HfZrO4 [No. 2], Sc-for-Hf substitution, ordered alloy
functional: r²SCAN
remark: this charge state isn't settled
distance from the Sc atom to its nearest neighbour, O (charge +2): 2.07 Å
displacement of the Sc atom from the lattice site (charge +2): 0.33 Å